Relaxed structures from a DFT study of F on O's site next to N on O's site in La2O3 (P-3m1); on the O site with 6 La at a mean 2.73 Å and the O site with 4 La at a mean 2.39 Å

They can include metastable forms, forms that only their symmetry keeps from distorting, and reference structures, such as a clean host or a free molecule. Many lattices were held, and may come from another functional. Learned potentials proposed many of the starting structures, and made any amorphous part.

A supercell with the defect (1 F, 48 La, 1 N and 70 O atoms, charge -1, net moment 1 μB), relaxed in HSE06:
120
Lattice="0 13.6321 0 11.8057 -6.816 0 0 -6.816 -12.254" pbc="T T T"
O 3.933 0.01 -12.251
O 9.857 -10.218 -12.245
O 7.895 -6.825 -12.232
O 5.902 -3.371 -12.219
O 9.766 -3.442 -12.219
O 1.977 -3.311 -12.189
O 0.003 -0.013 -12.233
O 7.859 -0.003 -12.237
O 11.699 0.031 -12.175
O 1.941 3.294 -12.165
O 5.976 3.376 -12.194
La -0.001 -4.557 -10.757
La 7.879 -4.54 -10.752
La 1.882 5.634 -10.767
La 5.982 -7.992 -10.724
La 9.863 -7.958 -10.722
La 3.945 -4.444 -10.719
La 1.958 -1.141 -10.705
La 5.909 -1.122 -10.712
La 9.819 -1.126 -10.738
La 0.009 2.252 -10.732
La 3.914 2.285 -10.746
La 7.854 2.265 -10.727
O 2.014 -5.703 -10.181
O 3.929 4.598 -10.171
O 7.897 -9.093 -10.061
O 5.873 -5.696 -10.139
O 9.841 -5.699 -10.075
O 7.852 -2.265 -10.063
O 11.785 -2.283 -10.093
O 5.89 1.137 -10.061
O 9.823 1.142 -10.068
O 0.007 -2.275 -10.048
O 3.94 -2.241 -10.03
O 1.966 1.12 -10.036
O 1.947 5.673 -8.364
O 5.915 -7.964 -8.333
O 9.849 -7.966 -8.283
O 0.018 -4.564 -8.334
O 7.863 -4.552 -8.326
O 3.939 -4.526 -8.328
O 11.801 -4.537 -8.295
O 5.902 -1.13 -8.261
O 9.832 -1.14 -8.301
O 3.922 2.311 -8.312
O 7.865 2.274 -8.291
O 1.966 -1.139 -8.233
La 5.909 -5.679 -7.673
La 9.839 1.13 -7.653
La 3.921 4.564 -7.664
La 1.973 7.948 -7.68
La 9.837 -5.694 -7.647
La 0.008 -2.293 -7.615
La 3.939 -2.27 -7.59
La 7.861 -2.279 -7.631
La 11.804 -2.266 -7.641
La 1.96 1.151 -7.615
La 5.889 1.155 -7.631
La 7.876 4.54 -7.626
O 7.851 -6.814 -6.157
O 1.972 -3.534 -6.172
O 5.914 -3.478 -6.178
O 5.922 3.443 -6.155
O 9.85 3.385 -6.156
O 1.939 3.474 -6.179
O 0.02 6.805 -6.157
O 3.927 6.786 -6.175
O 11.723 -6.753 -6.137
O 9.804 -3.397 -6.122
O 7.913 0.022 -6.128
O 3.988 0.061 -6.137
La 9.86 -7.926 -4.613
La 3.929 -4.605 -4.637
La 7.836 -4.533 -4.613
La 11.74 -4.52 -4.629
La 5.849 -1.071 -4.562
La 9.808 -1.128 -4.611
La 3.952 2.211 -4.563
La 7.939 2.296 -4.637
La 1.961 5.647 -4.616
La 5.905 5.651 -4.616
La 0.036 9.078 -4.616
La 2.024 -1.086 -4.485
O 9.803 -5.668 -3.952
O 3.963 -2.379 -4.017
O 7.843 -2.261 -3.956
O 11.783 -2.258 -3.96
O 9.865 1.133 -3.955
O 1.886 1.232 -3.996
O 6.016 1.211 -3.966
O 3.936 4.53 -3.954
O 11.796 4.532 -4.008
O 7.887 4.558 -3.971
O 1.974 7.917 -3.952
O 5.9 7.924 -3.959
O 7.856 -4.549 -2.169
O 11.781 -4.534 -2.162
O 9.838 -1.129 -2.168
O 7.897 2.286 -2.168
O 1.955 5.672 -2.176
O 5.915 5.678 -2.171
O 9.827 5.698 -2.178
O 0.012 9.065 -2.172
O 3.935 9.07 -2.169
N 1.933 -1.152 -2.087
O 5.954 -1.137 -2.104
O 3.956 2.325 -2.096
La 3.916 -2.278 -1.609
La 1.95 1.126 -1.601
La 5.939 1.161 -1.586
La 9.831 -5.678 -1.511
La 7.886 -2.283 -1.51
La 11.804 -2.265 -1.515
La 9.85 1.138 -1.512
La 3.931 4.573 -1.51
La 7.879 4.553 -1.518
La 1.97 7.943 -1.512
La 5.901 7.946 -1.516
La 0.003 11.359 -1.543
F 4.01 0.043 -0.004
